First-principles data

PBEsol on HSE06+D3(BJ) geometries gives the model's only Hf atom bonded to eight O in the amorphous HfO2 in a stack of amorphous HfO2 on monolayer MoS2 (remark: atoms' shifts narrowly missed their lab check; one small model of the interface; the frozen core made Hf's shifts 21% too large in test molecules) an initial-state Hf 4f binding-energy shift (relative to the mean line inside the amorphous HfO2) of 0.07 eV.

PBEsol on HSE06 geometries gives the model's only Hf atom bonded to six O in the orthorhombic Hf0.5Zr0.5O2 in a stack of o-Hf₀.₅Zr₀.₅O₂(100)/a-Al₂O₃ heterostructure (remark: atoms' shifts narrowly missed their lab check; one small model of the interface; the alloy is an ordered stand-in; the frozen core made Hf's shifts 21% too large in test molecules) an initial-state Hf 4f binding-energy shift (relative to the mean line inside the orthorhombic Hf0.5Zr0.5O2) of -0.24 eV.

PBEsol on HSE06 geometries predicts that the model's only Hf atom bonded to five O in the amorphous HfSiO4 in a stack of Si(001)–HfSiO₄ interface (remark: atoms' shifts narrowly missed their lab check; one small model of the interface; the frozen core made Hf's shifts 21% too large in test molecules) has an initial-state Hf 4f binding-energy shift (relative to the mean line inside the amorphous HfSiO4) of -0.11 eV.